DFT results

We ran r2SCAN+U+rVV10 on Na2Li3Fe5O10 (R-3m) and found that its crystal density is 4.36 g cm⁻³ and its energy relative to competing phases is 20 meV/atom. When VFe3B4 (#11) is calculated with r2SCAN meta-GGA, the largest atom-resolved magnetic moment is 2.21 Bohr magnetons, the spontaneous magnetization is 0.00 T, the magnitude of the spin polarization at the Fermi level is 0.00 % and the ferromagnetic stabilization energy relative to the lowest competing magnetic order is -8 meV per magnetic atom. When the Ti10GaSb6 (2-1-12) surface (#162) is calculated with r2SCAN meta-GGA, the surface energy is 1.3 J m-2. We ran r2SCAN meta-GGA on Ta6Au5C4 (R-3m) and found that its heat of formation is -0.5 eV atom⁻¹. When the LuScSb2 (001) surface (#141) is calculated with r2SCAN+rVV10, the work function φ is 4.3 eV. When KCa2LaFe2O6(TeO3) (#4) is calculated with r2SCAN meta-GGA, the shear modulus G is 26 GPa and the Young's modulus (Y) is 66 GPa. When La3Co4Si4I (#119) is calculated with a learned potential, on slabs that it relaxed and DFT didn't, the ⟨γ⟩_Wulff (MLIP-relaxed slabs, not DFT-relaxed) is 0.70 J m-2, the surface area share of the dominant form in the equilibrium morphology (slabs relaxed by ML potential, not DFT) is 66 %, the flatness of the Wulff construction from slabs optimized with a machine-learned interatomic potential and not with DFT is 4.22, the equilibrium crystal shape (ECS) elongation from MLFF-relaxed slabs without DFT relaxation is 1 and the equilibrium morphology sphericity (slabs optimised by ML potential, not by DFT) is 0.67. We ran a search for surface states (r2SCAN+rVV10) on Ga3PSe3 (C2221) and found that its calculated portion of the bandgap spanned by surface states is 0.01 eV, its calculated extension of filled surface states into the gap from the valence band edge is 0.00 eV and its calculated extension of empty surface states into the gap from the conduction band edge is 0.01 eV.